DFT results

With HISS, we obtain for the (110) surface of Al2SiS [I-42d] (3.9 Å film) a calculated smallest valence-to-conduction band gap at the same k-point of 2.338 eV.
Calculations on the point defect Ti(Cr) (8-fold site) in Cr4Te8V [P-3m1] (1 in 8) with HSE06 yield a substitution energy of -1.22 eV.